Q: What does harmonic transition-state theory on RPBE//rev-vdW-DF2 give for the reaction H2* → 2 H* on Mo(110) precovered with 1.7 PhMe per nm² (lateral cell area: 1.75 nm²) (remark: the search may have missed a lower arrangement of the layer)?
A: The log10 of the forward rate constant in s⁻¹ (200 °C) is 13.0, the log10 of the forward rate constant in s⁻¹ (300 °C) is 13.0, the log10 of the forward rate constant in s⁻¹ (400 °C) is 13.0, the log10 of the backward rate constant in s⁻¹ (300 °C, per site at unit coverages) is 3.3 and the log10 of the reaction probability per collision from the gas (300 °C, if the layer doesn't block it) is -0.6.

Task: estimate the HSE06 ΔSCF on r²SCAN+rVV10 geometries result for a surface O atom (bonded to 3 Zn, and to Al of the adsorbate; 1.5 Å below the adsorbate-free surface's top heavy atom) beside the adsorbed product of the step O-H* + AlCl3 → O-AlCl2* + HCl on hydroxylated wurtzite ZnO(10-10) slab with surface densities of 3.0 terminal OH, 3.0 bridging OH and 3.0 H2O per nm² (coverage 0.75 × 10¹⁴ cm⁻²) (remark: its lab check passed, but had no case like this; the product may have lower forms).
Answer: core-level O 1s binding energy (from the vacuum level of the adsorbate-free surface, calibrated to one measured line) 535.99 eV and core-level O 1s binding-energy shift (relative to the substrate's own line) 1.04 eV

Q: What does DFT-HSE06 give for a Co_{La} center in hexagonal lanthanum sesquioxide (space group #164) (total magnetization (μB): 6 for q = +2, 5 for q = +1) (remark: the same atoms are lower as another defect; the spin is unsure; the host also self-traps holes; such energies were too low in their lab check)?
A: The vertical photoionization energy (hole release from charge +2) is 1.77 eV.

Q: What does rev-vdW-DF2 give for an ordered monolayer of the aminosilane C12H29NSi (O-H* + R-SiMe2(NMe2) → O-SiMe2R* + HNMe2, R = octyl) on hydroxylated rutile SnO2(110), with 4.7 terminal OH and 4.7 bridging OH per nm² (remark: not checked against measurements; sensitive to the slab's thickness; a small difference, which magnifies errors)?
A: The reaction energy per added molecule (on going from 2.33 to 3.11 per nm², negative if favourable) is 0.8 eV.

Task: estimate the HSE06-D3(BJ)//r²SCAN+rVV10 result for the ligand transfer F* + BCl3 → Cl* + BFCl2, which hands Cl to a top La atom (originally bonded to 9 F; already with 1 Cl in place of as many F) on (0001) facet of LaF3 (A = 1.33 nm² per surface cell) (remark: r2SCAN+rVV10 missed its lab check on barriers; a lower path may exist; other bonds change too).
Answer: activation barrier (from the adsorbed state) 0.58 eV, transition-state energy (relative to the separated reactants) -0.81 eV and reverse barrier (from the adsorbed products) 0.44 eV

Task: estimate the HSE06-D3(BJ) on r²SCAN+rVV10 geometries result for a single Si atom on free-standing monolayer hexagonal BN with a one-ring nanopore of six missing atoms, rimmed by 6 atoms each with one H (landing-site geometry).
Answer: calculated gap between the filled and empty levels at Γ (in a periodic sheet of 72 atoms) 3.04 eV

Q: What does ωB97X-D3(BJ) give for Ta(NH2)Br4 + NH3 → Ta(NH2)2Br3 + HBr (gas-phase protonolysis)?
A: The transition-state entropy at 298 K and 1 bar (relative to the separated reactants, singlet path, step 2 of 2) is -147.0 J/(mol K) and the zero-point contribution to the transition-state enthalpy (relative to the separated reactants, singlet path, step 2 of 2) is -8.1 kJ/mol.

Q: What does harmonic transition-state theory on rev-vdW-DF2 give for the RhO(CH2CHCHCH2)* fragmentation step giving RhO* + CH2CHCHCH2* on an Rh(100) slab (remark: this method missed its lab check on barriers)?
A: The log10 of the forward rate constant in s⁻¹ (200 °C) is 8.6, the log10 of the forward rate constant in s⁻¹ (300 °C) is 9.3, the log10 of the forward rate constant in s⁻¹ (400 °C) is 9.9 and the log10 of the backward rate constant in s⁻¹ (300 °C, per site at unit coverages) is 9.1.

Task: estimate the r²SCAN ΔSCF on r²SCAN+rVV10 geometries result for a C atom (bonded to H, 2 C and Ru, and to Hf of the surface) of intact adsorbed Ru(EtCp)2 on fluorinated monoclinic HfO2(001), with 7.6 bridging F per nm² (coverage 0.95 per nm²) (remark: not checked against measurements; one of several forms of this termination; the surface is metastable, as it has a lower form).
Answer: core-level C 1s binding-energy shift (relative to C bonded to H, 2 C and Ru in gaseous Ru(EtCp)2, 1.43, 1.43 and 2.18 Å from its heavy neighbours) -0.12 eV, initial-state part of the C 1s shift (relative to C bonded to H, 2 C and Ru in gaseous Ru(EtCp)2, 1.43, 1.43 and 2.18 Å from its heavy neighbours) 0.92 eV and final-state (screening) part of the C 1s shift (relative to C bonded to H, 2 C and Ru in gaseous Ru(EtCp)2, 1.43, 1.43 and 2.18 Å from its heavy neighbours) -1.04 eV

Q: What does PBEsol on r²SCAN geometries give for niobium in place of an ruthenium atom in amorphous Ru37Ta37N26 (site-averaged) (remark: not checked against measurements; a learned potential made the glass; some hops end in hardly any well; only 1 site gave a value; sites were chosen for an easy hop of the host's atom)?
A: The barrier to hop into a neighbouring Ru vacancy is 1.11 eV and the activation energy of the vacancy hop relative to Ru's own (barrier difference less binding) is -0.76 eV.

Q: What does ωB97M(2) with measured sublimation enthalpies give for the reaction RuCp2(g) + 45/4 O2(g) → Ru(s) + 10 CO2(g) + 5/2 H2(g) + 5/2 H2O(g) (remark: the same calculation in ωB97M-V missed its lab check)?
A: The reaction enthalpy at 298 K is -48.17 eV.

Q: What does DFT-r2SCAN give for cubic columbium carbide (NbC) (space group #225) ((110)[1-10] shear loading, all other σij = 0)?
A: The stiffness of the softest long-wavelength acoustic wave (at 7% shear strain) is 153.4 GPa.